* C2H8Li2N10O3 [P-1, #2], hole carriers: HSE06+SOC (remark: The holes are so heavy that they may hop rather than move in bands, which the calculation assumes) (PF/τ)_max (300 K) 2.5 ×10¹⁰ W/(m K² s), (PF/τ)_max (600 K) 1.7 ×10¹⁰ W/(m K² s), (PF/τ)_max (900 K) 1.7 ×10¹⁰ W/(m K² s)
* CeHf3O8 [P1, #1], hole carriers: r2SCAN+SOC (PF/τ)_max (300 K) 10 ×10¹⁰ W/(m K² s), (PF/τ)_max (600 K) 23 ×10¹⁰ W/(m K² s), (PF/τ)_max (900 K) 28 ×10¹⁰ W/(m K² s)
* SrCa2F6 [I4/mmm, #139], electron transport: HSE06+SOC (PF/τ)_max (300 K) 3.1 ×10¹⁰ W/(m K² s), (PF/τ)_max (600 K) 8.7 ×10¹⁰ W/(m K² s), (PF/τ)_max (900 K) 15 ×10¹⁰ W/(m K² s)
* LaScO3 [R-3c], electrons: r2SCAN+SOC (PF/τ)_max (300 K) 21 ×10¹⁰ W/(m K² s), (PF/τ)_max (600 K) 26 ×10¹⁰ W/(m K² s), (PF/τ)_max (900 K) 24 ×10¹⁰ W/(m K² s)
* Ba2ZnBiAs [P21/m, #11], hole carriers: r2SCAN+SOC (remark: The undoped crystal's own electrons and holes change the coefficient by 10 μV/K or more up to 10¹⁸ per cm³ at 600 K and up to 10¹⁹ at 900 K, and the second set's often at heavier doping and lower temperature too. Those values hang on the gap, and on giving electrons and holes the same relaxation time. r2SCAN usually makes a gap too narrow. HSE06 gives these bands a gap of 0.57 eV) (PF/τ)_max (300 K) 3.2 ×10¹⁰ W/(m K² s), (PF/τ)_max (600 K) 9.4 ×10¹⁰ W/(m K² s), (PF/τ)_max (900 K) 14 ×10¹⁰ W/(m K² s)
* SrSe2O5 [P-1, #2], electron transport: HSE06+SOC (PF/τ)_max (300 K) 6.4 ×10¹⁰ W/(m K² s), (PF/τ)_max (600 K) 8.0 ×10¹⁰ W/(m K² s), (PF/τ)_max (900 K) 8.4 ×10¹⁰ W/(m K² s)
* Sc2(SeO3)3 [P63/m, #176], hole carriers: r2SCAN+SOC (remark: The holes are so heavy that they may hop rather than move in bands, which the calculation assumes) (PF/τ)_max (300 K) 11 ×10¹⁰ W/(m K² s), (PF/τ)_max (600 K) 10 ×10¹⁰ W/(m K² s), (PF/τ)_max (900 K) 9.9 ×10¹⁰ W/(m K² s)
* GeP2S6 [R3, #146], electron transport: HSE06+SOC (PF/τ)_max (300 K) 15 ×10¹⁰ W/(m K² s), (PF/τ)_max (600 K) 27 ×10¹⁰ W/(m K² s), (PF/τ)_max (900 K) 32 ×10¹⁰ W/(m K² s)
* SrTiGeO5 [P21/c, #14], hole carriers: HSE06+SOC (PF/τ)_max (300 K) 19 ×10¹⁰ W/(m K² s), (PF/τ)_max (600 K) 29 ×10¹⁰ W/(m K² s), (PF/τ)_max (900 K) 29 ×10¹⁰ W/(m K² s)
* KCu2NbS4 [Ama2], holes: HSE06+SOC (PF/τ)_max (300 K) 13 ×10¹⁰ W/(m K² s), (PF/τ)_max (600 K) 28 ×10¹⁰ W/(m K² s), (PF/τ)_max (900 K) 36 ×10¹⁰ W/(m K² s)
* Ge3Se2S [C2/m, #12], hole carriers: HSE06+SOC (PF/τ)_max (300 K, abs(S) ≥ 100 μV/K) 3.8 ×10¹⁰ W/(m K² s), (PF/τ)_max (600 K, abs(S) ≥ 100 μV/K) 13 ×10¹⁰ W/(m K² s)
* BiInSe3 [R3m, #160], hole carriers: HSE06+SOC (PF/τ)_max (300 K) 7.4 ×10¹⁰ W/(m K² s), (PF/τ)_max (600 K) 24 ×10¹⁰ W/(m K² s), (PF/τ)_max (900 K) 46 ×10¹⁰ W/(m K² s)